Calculated properties

Compound, Space group, Theory, Density [g/cc], Energy relative to the most stable decomposition products [meV per atom], Energy of cohesion [eV per atom], Electronic density of states at the Fermi level N(EF) [per eV per atom]
HfV3MoOs, R3m, r2SCAN, 11.21, 94, 5.95, 0.69